We ran PET-MAD-S 1.6+D3(BJ) (machine-learned potential) on B$_{4}$S$_{4}$Se$_{3}$Te in P1 (remark: doubtful: the cell and its end members may not have kept one structure) and found that its ΔH$_{mix}$ relative to BSeS (P-1) and BTeS (P-1) is 3.879 meV per atom.